Simulation summary

compound; system; theory; remark; result
low quartz (SiO₂); O-site C (C_O), charge 0, spin 1, about C1 symmetry, nucleus: O with 2 Si at 1.61 to 1.62 Å, 2.73 Å from the atom with the most spin; DD-PBE0 on HSE06 geometries; -; "isotropic ¹⁷O hyperfine constant A_iso -12.3 MHz; electron–nuclear dipolar coupling constant T for ¹⁷O (A∥ = A_iso + 2T) -1.98 MHz; ¹⁷O quadrupolar coupling constant CQ -5.22 MHz; net unpaired spin inside the atomic Voronoi polyhedron 0.030 electrons"
amorphous InGaZnO4; "Ga atom (bonded to 4 O; 3.49 Å from the defect) at an O vacancy holding one H (charge +1; as H on metal; the missing O was bonded to 1 Ga and 3 Zn; nearest metals Zn at 1.8 Å, Zn at 1.9 Å, Zn at 2.6 Å, Ga at 3.0 Å and In at 3.4 Å)"; r2SCAN meta-GGA; "not checked against measurements; a learned potential made the glass; without the cell's charged background, about 0.2 eV higher per unit of positive charge; with the core hole its sign may differ"; "initial-state Ga 1s binding energy relative to the average for gallium in the defect-free film -0.19 eV; ΔEB(Ga 1s, initial state) with respect to the same site in the defect-free cell -0.10 eV"